Simulation summary

We ran Meep, on r²SCAN+U on tetragonal copper chromite in I4_1/amd (gap: own, wavelength: 242, period: 125, width: 38, height: 188) and found that its wire-grid extinction ratio at 242 nm is 20.3 dB and its wire-grid transmittance at 242 nm is 25 %.